Computed values

formula & space group & theory & result \\
\hline
Na3TlO2 & Pnma & r²SCAN & electron effective mass m* 0.74 m0 \\
CrPt$_6$Ag & P4/mmm, #123 & r2SCAN + spin-orbit coupling & magnetocrystalline anisotropy constant -5.30 MJ/m³; magnetic anisotropy ΔE -4.0 meV per magnetic atom \\